[r²SCAN] Sc₃PtAu₃Al₂ (space group Amm2), spin polarisation off: bulk modulus = 121 GPa